Simulation summary

formula; system; theory; remark; isotropic HFCC of ²⁹Si [MHz]; anisotropic ²⁹Si hyperfine constant b (A∥ = a + 2b) [MHz]
Si-I; Al–Ga defect pair (AlSi–GaSi), charge -1, spin 1/2, about C3v symmetry, nucleus: Si with 3 Si at 2.34 to 2.36 Å and 1 Ga at 2.37 Å, 2.37 Å from the atom with the most spin, mean of 3 alike; DD-PBE0 on HSE06 geometries; the isotropic part lacks core polarization; -3.48; -3.01
4H-SiC; B–B defect pair (BSi–BSi), 4H polytype, charge -1, spin 1/2, on the hexagonal site of Si and the hexagonal site of Si, about C1 symmetry, nucleus: Si with 4 C at 1.87 to 1.90 Å, 1.87 Å from the atom with the most spin, mean of 2 alike; PBEsol on HSE06 geometries; the isotropic part lacks core polarization; 19.9; 0.41